Computed values

B on Al's site next to interstitial N in wurtzite AlN in P63mc (charge +2, spin 1/2, about Cs symmetry, nucleus: Al with 4 N at 1.85 to 2.09 Å, 2.98 Å from the atom with the most spin, mean of 2 alike) was studied in r2SCAN on HSE06 geometries, where its quadrupole coupling constant CQ(²⁷Al) equals 12.6 MHz and its spin-up minus spin-down electron count in the atom's Voronoi cell equals 0.021 electrons.